First-principles data

When a (1 0 0) slab of CuAuZr [I4mm, no. 107] (8.5 Å thick) is calculated with r2SCAN, the specific surface energy is 1.92 J/m².

When a Tl_Hg center in zinc blende HgSe [F-43m, no. 216] (sublattice concentration 1/16) is calculated with MS0 (remark: doubtful: it includes the strain energy of another functional's geometry), the substitution energy is 0.31 eV.

We ran LDA on the (010) surface of Pb2SeTe [Pmn21] (12.6 Å film) (remark: doubtful: the cell's symmetry or starting geometry may have kept it from a lower structure) and found that its electron affinity (EA) is 4.11 eV.

We ran r2SCAN+SOC on a (10-11) slab of PtRh [R-3m, no. 166] (9.4 Å thick) and found that its WF is 5.37 eV.

When a (110) slab of Ni2PdFe2Mn (~7 Å thick, indexed on the ordered crystal's axes, outermost Mn replaced by Pt) is calculated with PBEsol, the mean NN distance is 2.430 Å, the distance between the outermost atomic planes is 5.795 Å and the separation between a replacement atom and the closest atom in the rest of the thin film is 2.564 Å.

We ran vdW-DF-cx on Pt2YGe [Pnma, no. 62] and found that its DOS within ~0.4 eV of EF is 0.359 states/eV per atom.

When Ag8P [I4/mmm] is calculated with HSE12s, the theoretical energy band gap is 0.00 eV.

When a Sc_Zn center (site 2 of 2) in 4H-ZnS (sublattice concentration 1/16) is calculated with OFR2 (remark: doubtful: it includes the strain energy of another functional's geometry), the substitution energy is -0.42 eV.

When a v_S^{×} center in Ga3S4 [I41/amd, no. 141] (simulation box of 28 atoms) is calculated with PBEsol, the DOS within ~0.4 eV of EF is 0.219 states/eV per atom.

We ran PBEsol on a S_As^{×} center (site 1 of 2) in Y8SiAs4S3 [R-3m, no. 166] (simulation box of 32 atoms) and found that its DOS within ~0.4 eV of EF is 0.264 states/eV per atom.

When a neutral Cu-on-Sc antisite (site 1 of 4) in Sc8PdCu2 [C2/m] (33-atom cell) is calculated with HISS, the DOS within ~0.4 eV of EF is 0.505 states/eV per atom.

We ran rVV10 on a nanosheet of ZnPbTe2 [R3m, no. 160] (1 layer thick) and found that its formation energy per atom is -0.14 eV/atom.

When a v_Te^{×} center (4-fold site) in AuNiTe4 [P2/m, no. 10] (24-atom cell, μi = μi(pure element)) is calculated with r2SCAN+rVV10, the formation energy E_f is 0.83 eV.

When Cu12W2Zn [C2/m, no. 12] is calculated with PET-OMat-S (machine-learned potential), the V/N is 12.8 Å³ per atom.

When a (0001) slab of Al3Mo2V2 [R-3m, no. 166] (12.3 Å thick) is calculated with SCAN+rVV10 (remark: doubtful: it includes the strain energy of another functional's geometry), the specific surface energy is 2.38 J/m².

When an I_Se center in Zn7S4Se3 [R3, no. 146] (sublattice concentration 1/6) is calculated with HSE06, the theoretical largest spacing between adjacent energy levels near the Fermi level is 2.721 eV and the theoretical energy gap between occupied and unoccupied states is 0.000 eV.